First-principles data

rev-vdW-DF2//r²SCAN+rVV10 predicts that MoCl5 adsorbed on a full inhibitor layer of 1,3-diisopropylimidazol-2-ylidene (bound by IiPr → IiPr*; 0.9 per nm²) on amorphous Al2O3 with 7.2 OH per nm² (1.11 nm² cell) (remark: not checked against measurements; one patch of a glass that a learned potential made; the slab has a lower form) has a molecular adsorption energy (negative if bound) of -1.88 eV. optB88-vdW//r²SCAN+rVV10 gives RuO4 adsorbed on a full inhibitor layer of trimethylamine (bound by NMe3 → C3H8N* + ½ H2; 3.2 per nm²), less one molecule per cell, on clean Ru(0001) (1.57 nm² surface unit cell) (remark: not checked against measurements) a molecular adsorption energy (negative if bound) of -4.29 eV. rev-vdW-DF2//r²SCAN+rVV10 predicts that TiCl4 adsorbed on a full inhibitor layer of acetic acid (bound by AcOH + OH* → C2H3O2* + H2O; 3.4 per nm²) on amorphous SiO2 film surface with an areal OH density of 4.1/nm² (1.45 nm² surface unit cell) (remark: not checked against measurements; one patch of a glass that a learned potential made; the slab has a lower form) has a molecular adsorption energy (negative if bound) of -0.66 eV. rev-vdW-DF2//r²SCAN+rVV10 gives tetrakis(ethylmethylamido)hafnium adsorbed on a full inhibitor layer of acetic acid (bound by AcOH + NH2* → C2H3O2* + NH3; 4.3 per nm²), less one molecule per cell, on amorphous Si3N4 with 4.3 NH2 and 4.3 NH per nm² (1.16 nm² cell) (remark: not checked against measurements; crowded by its periodic images; one patch of a glass that a learned potential made; the slab has a lower form) a molecular adsorption energy (negative if bound) of -1.03 eV. optB88-vdW//r²SCAN+rVV10 gives tetrakis(dimethylamido)hafnium adsorbed on a full inhibitor layer of 3-hexyne (bound by hexyne → C6H9* + ½ H2; 3.4 per nm²) on clean W(110) (1.48 nm² surface unit cell) (remark: not checked against measurements) a molecular adsorption energy (negative if bound) of -0.92 eV. optB88-vdW//r²SCAN+rVV10 gives H2O adsorbed on a full inhibitor layer of aniline (bound by aniline → C6H6N* + ½ H2; 4.5 per nm²) on TiN (100), bare (1.78 nm² surface unit cell) (remark: r2SCAN+rVV10 missed its lab check on layers' densities and losses) a molecular adsorption energy (negative if bound) of -1.17 eV. rev-vdW-DF2//r²SCAN+rVV10 predicts that Mo(C6H6)2 adsorbed on a full inhibitor layer of acetic acid (bound by AcOH → C2H3O* + O* + ½ H2; 3.9 per nm²) on bare Mo(110) (1.54 nm² cell) (remark: not checked against measurements; a structure isn't fully relaxed) has a molecular adsorption energy (negative if bound) of -1.06 eV. rev-vdW-DF2//r²SCAN+rVV10 gives tetrakis(dimethylamido)hafnium adsorbed on a full inhibitor layer of chlorotrimethylsilane (bound by SiMe3Cl + H* → SiC3H9* + HCl; 2.5 per nm²) on amorphous HfO2 film surface with an areal OH density of 6.7/nm² (1.19 nm² surface unit cell) (remark: not checked against measurements; one patch of a glass that a learned potential made) a molecular adsorption energy (negative if bound) of -0.73 eV.